DFT results

Q: What does DFT-HSE06 give for a W_{Al} center in zinc-blende aluminum phosphide in F4̄3m, No. 216 (charge +1, 2 unpaired electrons)?
A: The diagonal element of the isotropic on-site force-constant matrix of W is 18.9 eV/Å².